[r²SCAN] an extra Br atom in amorphous Ta36Si14N50, in one cell, at the most stable site, with nearby atoms Ta 2.60, Ta 2.65, Ta 2.75, N 2.82, Ta 2.91, N 2.92, N 2.93, N 2.99 Å away (remark: a most stable site has a host atom moved to another place, and a lower one may have been missed; a learned potential made the glass): vibrational frequency of Br in the fixed host (lowest of three modes) = 150 cm⁻¹, vibrational frequency of Br in the fixed host (middle of three modes) = 163 cm⁻¹, vibrational frequency of Br in the fixed host (highest of three modes) = 223 cm⁻¹